First-principles data

reaction Rh(CH2CHCHCH2)Cp(g) + 18 N2O(g) → Rh(s) + 9 CO2(g) + 11/2 H2(g) + 18 N2(g)
functional: ωB97M(2) with measured sublimation enthalpies
remark: the same calculation in ωB97M-V missed its lab check
reaction enthalpy at 298 K: -54.35 eV

OH-terminated amorphous InGaZnO4 (6.9 OH nm⁻²), reaction Ru(EtCp)2 → Ru(EtCp)* + EtCp* (Ru(EtCp)2 = bis(ethylcyclopentadienyl)ruthenium), surface cell area 1.16 nm²
functional: r2SCAN+rVV10
remark: this method missed its lab check on barriers; crowded by its periodic images; one patch of a glass that a learned potential made; the saddle covers only part of the step; the slab has a lower form
activation barrier (from the adsorbed state): 2.26 eV
transition-state energy (relative to the separated reactants): 0.96 eV

TiO2 in its anatase form, (001)-oriented film under 0% biaxial strain, space group I41/amd, axes of the ideal anatase cell with a ≤ b, single domain, 0 K, constant strain
functional: r2SCAN+rVV10 with PBEsol's Born charges and ε∞
remark: this method missed its lab check
permittivity between fields of ±1 MV/cm (normal to the film): 27.8
polarization induced by 1 MV/cm (normal to the film): 2.37 μC/cm²
energy density stored at 1 MV/cm (normal to the film): 1.19 J/cm³

hexafluoroacetylacetone (enol) adsorbed on chlorinated monoclinic HfO2(-111), with 2.3 terminal Cl and 6.9 bridging Cl per nm², coverage 0.76 per nm², intact
functional: r2SCAN+rVV10
net Bader charge on the adsorbate: -0.03 e
vacuum level shift on adsorption: 0.01 eV

In-Ga-Zn oxide (amorphous, 1:3:2 metal atomic ratio), Zn atom (bonded to 4 O; 3.38 Å from the defect) at interstitial H (charge -1; as H on metal; nearest metals Ga at 1.6 Å, Ga at 2.5 Å, Zn at 2.8 Å, Zn at 2.9 Å and Zn at 3.4 Å)
functional: HSE06 on r2SCAN geometries
remark: such values missed their lab check; a learned potential made the glass; usually not the lowest form at this charge; includes a lasting rearrangement of the glass
quadrupole coupling C_Q of ⁶⁷Zn: -19.0 MHz

the gas-phase dissociative ionization e⁻ + Mo(O)MeCl → Mo(O)Me⁺ + Cl + 2 e⁻
functional: CCSD(T)//ωB97X-D3(BJ)
remark: not checked against measurements; some of this molecule's thresholds have a large triples correction
thermochemical threshold energy at 0 K: 12.17 eV

Al at the Σ3 (112)[1-10] symmetric tilt grain boundary in fcc Ir, 1.38 solute atoms per nm²
functional: DFT-r2SCAN
remark: this method missed its lab check
segregation energy from its most stable site in bulk Ir (negative if bound) (most stable site): -0.08 eV

Ru (0001), bare, reaction [C5H5N]* + Ru(tmm)(CO)3 → [C5H5N]Ru(tmm)(CO)2* + CO (Ru(tmm)(CO)3 = tricarbonyl(trimethylenemethane)ruthenium) at a full inhibitor layer of pyridine (bound by pyridine → pyridine*; 2.5 per nm²), lateral cell area 1.57 nm², under 10 Pa of gas
functional: transition-state theory on optB88-vdW//r2SCAN+rVV10
remark: not checked against measurements; an unconfirmed saddle; with estimated vibrations
log10 of the net rate per site in s⁻¹, ignoring competing reactions (150 °C): -13.3
log10 of the net rate per site in s⁻¹, ignoring competing reactions (250 °C): -11.0
log10 of the net rate per site in s⁻¹, ignoring competing reactions (350 °C): -9.4

gaseous AuMe(PH3), name: methyl(phosphine)gold
functional: binary-encounter-Bethe (BEB) theory on Hartree-Fock orbitals with an ωB97M-V threshold
remark: not checked against measurements; Hartree-Fock's electronic state may differ from DFT's
peak total electron-impact ionization cross section: 13.7 Å²
electron energy at the peak of the ionization cross section: 71 eV

gaseous Si(GeH3)F2, name: difluoro(germyl)silicon
functional: ωB97M-V//ωB97X-D3(BJ)
remark: not checked against measurements
adiabatic ionization energy: 7.30 eV

non-crystalline SiO2 with 1 mol of OH per 6 mol of Si (simulation cell Si36O75H6), reaction Si-O + H2 → Si-H + H-O of one molecule with one Si-O bond, at a typical Si–O–Si linkage of 157°, breaking bond 1.61 Å, target Si bonded to 4 O, leaving O to 2 Si
functional: r2SCAN+rVV10
remark: this method missed its lab check on reaction energies; the glass is a bond-switching model
reaction energy (from the free gas and the empty glass, negative if favourable): 1.29 eV

TiO2 (anatase, 12 f.u.) with 2 of the Ti sites occupied by Sc and 1 of the O sites vacant, lowest in energy of the arrangements tried, cell shape and volume relaxed, space group P1
functional: r2SCAN+rVV10
remark: not checked against measurements
share of O in the valence band edge: 0.96
share of Ti in the conduction band edge: 0.91
share of O in the conduction band edge: 0.07

gas-phase reaction MoEtCl5 → MoCl5 + Et
functional: a collision-limit estimate on PBE0-D3(BJ)
remark: not checked against measurements; at the collision or kT/h limit
log10 of an upper bound on the high-pressure rate constant in s⁻¹ (200 °C): 13.0

OH-terminated amorphous SiO2 (4.1 OH nm⁻²), reaction Ru(acac)2(CO)2 → Ru(acac)2(CO)* + CO (Ru(acac)2(CO)2 = bis(acetylacetonato)dicarbonylruthenium) at a full inhibitor layer of acetic acid (bound by AcOH + OH* → C2H3O2* + H2O; 3.4 per nm²), surface cell area 1.45 nm²
functional: rev-vdW-DF2//r2SCAN+rVV10
remark: not checked against measurements; an unconfirmed saddle; one patch of a glass that a learned potential made; the slab has a lower form
transition-state energy (relative to the separated reactants): 1.41 eV
shift of the transition-state energy by the inhibitor (inhibited less uninhibited surface, each at its best site): 0.49 eV

gaseous InBr3(SMe2), name: tribromo(dimethyl sulfide)indium
functional: ωB97X-D3(BJ)
shortest In-Br distance (center to ligand): 2.450 Å
longest In-Br distance (center to ligand): 2.466 Å
In-S distance: 2.574 Å
smallest Br-In-Br angle: 115 degrees
largest Br-In-Br angle: 121 degrees
smallest Br-In-S angle: 99 degrees

aqueous HF2⁻ etch step that breaks the In-N bond of [In(OH)3-NH2]⁻ (model cluster for InN in caustic solution), explicit solvation by 3 further H2O, 1 mol dm⁻³ etchant, mechanism in which the metal first coordinates the new ligand
functional: ωB97M-V/SMD//B3LYP-D4
remark: this method missed its lab check; continuum solvation is poor at so high a charge; includes the metal's uptake of water; the metal may hold too few waters
Gibbs energy of the reactant complex relative to the separated reactants (25 °C): -46.4 kJ/mol
Gibbs energy of the first transition state relative to the separated reactants (In-F forms, 25 °C): -29.9 kJ/mol
Gibbs energy of the first intermediate relative to the separated reactants (with the bond whole and a new group other than water on the metal, 25 °C): -62.5 kJ/mol
Gibbs energy of the second transition state relative to the separated reactants (In-F forms, 25 °C): -55.7 kJ/mol
Gibbs energy of the second intermediate relative to the separated reactants (with the bond whole and a new group other than water on the metal, 25 °C): -75.3 kJ/mol
Gibbs energy of the third transition state relative to the separated reactants (In-N breaks, 25 °C): -45.8 kJ/mol

In-Ga-Zn oxide (amorphous, 10:1:1 metal atomic ratio), O atom (bonded to 3 In and 1 Zn; 2.59 Å from the defect) at interstitial H (charge -1; as H on metal; nearest metals In at 2.0 Å, In at 2.0 Å, In at 2.5 Å, In at 3.0 Å and Zn at 3.1 Å)
functional: HSE06 on r2SCAN geometries
remark: such values missed their lab check; a learned potential made the glass; usually not the lowest form at this charge
quadrupole coupling C_Q of ¹⁷O: -2.72 MHz

clean (111)-oriented platinum surface, one impact of a neutral 6.8 eV Xe atom, incident angle 30° (0° = normal), undeflected path 0.85 Å from one Pt and 1.93 Å from a second, both in the topmost layer, sample at 0 K, frame with the highest force on the projectile
functional: r2SCAN molecular dynamics
remark: one trajectory, not a mean
force on the projectile: 11.7 eV/Å
distance from the projectile to the nearest Pt atom: 2.17 Å
depth of the projectile (below the host's highest atom, negative above it): -1.64 Å
kinetic energy of the projectile: 1.45 eV

c-indium oxide, Ta_In center, In site with C2 symmetry, charge state +2
functional: DFT-r2SCAN
distance from Ta to O (the 2 nearest O): 1.96 Å
stretching force constant between Ta and O (the 2 nearest O): 11.0 eV/Å²
distance from Ta to O (the 3rd to 4th nearest O): 1.97 Å
stretching force constant between Ta and O (the 3rd to 4th nearest O): 10.4 eV/Å²
distance from Ta to O (the 5th to 6th nearest O): 2.13 Å
stretching force constant between Ta and O (the 5th to 6th nearest O): 2.8 eV/Å²

zinc-blende InP (F-43m), Ge migration by the interstitial mechanism, path: the lowest for long-range travel, charge +2
functional: DFT-r2SCAN
remark: this method missed its lab check
migration volume (positive if pressure raises the barrier): 3.4 Å³
slope of the migration barrier with tensile biaxial strain in the (001) plane: -13 meV/%
slope of the migration barrier with tensile strain under uniaxial stress along [110] (minimum over orientations): -31 meV/%
slope of the migration barrier with tensile strain under uniaxial stress along [110] (maximum over orientations): 18 meV/%

180° DW on (11-20) in wurtzite-type Ga0.817Sc0.183N, a-plane (armchair) inversion domain boundary, one random occupation of 240 lattice sites
functional: LDA on r2SCAN+rVV10 geometries
remark: not checked against measurements
wall energy: 315 mJ/m²
mean barrier for the wall to move one step, held flat: 253 mJ/m²

Ni3B (Pnma)
functional: r2SCAN+rVV10//rev-vdW-DF2
remark: not checked against measurements
harmonic free energy of formation at 200 °C: -0.257 eV/atom
harmonic free energy of formation at 300 °C: -0.259 eV/atom
harmonic free energy of formation at 400 °C: -0.261 eV/atom

w-ZnO:Mg with Mg at 50% of cation sites, located in every other (0001) cation plane, Zn24Mg24O48 cell at zero stress, uniform ferroelectric switching through the h-BN-like structure
functional: DFT (LDA)
spontaneous polarization (half the charge switched along c): 81.1 μC/cm²

gas-phase ligand exchange between HfF4 and BH3 to form HfHF3 and BH2F
functional: ωB97X-D3(BJ)
reaction entropy at 298 K and 1 bar: 24.8 J/(mol K)
zero-point contribution to the reaction enthalpy: 1.4 kJ/mol